| formula | space group | functional | density [g/cm³] | energy above competing phases [meV/atom] |
|---|---|---|---|---|
| NaLiNi2F6 | #146 | r2SCAN+U | 3.97 | 28 |